Simulation summary

formula, space group, theory, average volume per atom [A^3/atom]
GaNiW6, #200, PET-MAD-S 1.6 (machine-learned potential), 15.1